Simulation summary

PBEsol predicts that NiMoSi (110) (No. 216) (film 5.9 angstroms in thickness) has an avg. NN distance r_NN of 2.353 angstrom, a separation of the film's two opposite outermost atomic planes of 4.025 angstrom and a separation of the closest pair of atoms of 2.302 angstrom.
PBEsol predicts that NiRuGeSi (001) (No. 4) (film 4.7 angstroms in thickness) has an avg. NN distance r_NN of 2.307 angstrom, a separation of the film's two opposite outermost atomic planes of 3.632 angstrom and a separation of the closest pair of atoms of 2.245 angstrom.
PBEsol predicts that the (010) surface of WMoSi4 (Cmmm) (11.7 Å film) has an avg. NN distance r_NN of 2.551 angstrom, a separation of the film's two opposite outermost atomic planes of 10.25 angstrom and a separation of the closest pair of atoms of 2.510 angstrom.
PBE predicts that NbVC2 (110) (No. 123) (film 4.4 angstroms in thickness) has an avg. NN distance r_NN of 2.061 angstrom, a separation of the film's two opposite outermost atomic planes of 2.193 angstrom and a separation of the closest pair of atoms of 2.001 angstrom.
PBEsol predicts that the (10-10) surface of w-BN (P63mc) (6.6 Å film) has an avg. NN distance r_NN of 1.418 angstrom, a separation of the film's two opposite outermost atomic planes of 7.702 angstrom and a separation of the closest pair of atoms of 1.418 angstrom.
PBEsol predicts that a (0001) film of titanium (approximately 9 Å thick, with Ag on the outermost Ti sites) has an avg. NN distance r_NN of 2.781 angstrom, a thickness d from the bottommost to the topmost atom of 6.714 angstrom and a shortest interatomic distance between a substituted site and the remainder of the film of 2.824 angstrom.
PBEsol gives NiMn2O3 (10-10) (No. 164) (film 5.3 angstroms in thickness) an avg. NN distance r_NN of 1.931 angstrom, a separation of the film's two opposite outermost atomic planes of 4.645 angstrom and a separation of the closest pair of atoms of 1.834 angstrom.
PBEsol predicts that the (10-10) surface of wurtzite InP (P63mc) (3.6 Å film) has an avg. NN distance r_NN of 2.486 angstrom, a separation of the film's two opposite outermost atomic planes of 1.831 angstrom and a separation of the closest pair of atoms of 2.486 angstrom.
PBEsol predicts that Al3Cu (111) (No. 221) (film 11.2 angstroms in thickness) has an avg. NN distance r_NN of 2.661 angstrom, a separation of the film's two opposite outermost atomic planes of 8.911 angstrom and a separation of the closest pair of atoms of 2.616 angstrom.
PBEsol predicts that FeSr2O3Cl (100) (No. 129) (film 3.9 angstroms in thickness) (remark: not the ground state) has an avg. NN distance r_NN of 2.207 angstrom, a separation of the film's two opposite outermost atomic planes of 3.304 angstrom and a separation of the closest pair of atoms of 1.867 angstrom.
r2SCAN gives Ni3Mg4 (001) (No. 12) (film 16.0 angstroms in thickness) an avg. NN distance r_NN of 2.465 angstrom, a separation of the film's two opposite outermost atomic planes of 14.30 angstrom and a separation of the closest pair of atoms of 2.211 angstrom.
PBEsol gives ordered Cd0.5Zn0.5O (11-20) (No. 156) (film 10.1 angstroms in thickness) an avg. NN distance r_NN of 1.980 angstrom, a separation of the film's two opposite outermost atomic planes of 8.876 angstrom and a separation of the closest pair of atoms of 1.860 angstrom.
r2SCAN gives the (11-20) surface of MgZn4S4Se (R3m) (3.9 Å film) an avg. NN distance r_NN of 2.264 angstrom, a separation of the film's two opposite outermost atomic planes of 2.482 angstrom and a separation of the closest pair of atoms of 2.221 angstrom.
PBE predicts that NiCoFe (11-20) (No. 156) (film 4.0 angstroms in thickness) has an avg. NN distance r_NN of 2.358 angstrom, a separation of the film's two opposite outermost atomic planes of 2.143 angstrom and a separation of the closest pair of atoms of 2.318 angstrom.
PBEsol gives the (010) surface of ZrTiSi4 (Amm2) (3.6 Å film) an avg. NN distance r_NN of 2.440 angstrom, a separation of the film's two opposite outermost atomic planes of 2.740 angstrom and a separation of the closest pair of atoms of 2.363 angstrom.
PBEsol predicts that PdCoSi2 (001) (No. 4) (film 4.6 angstroms in thickness) has an avg. NN distance r_NN of 2.327 angstrom, a separation of the film's two opposite outermost atomic planes of 2.950 angstrom and a separation of the closest pair of atoms of 2.289 angstrom.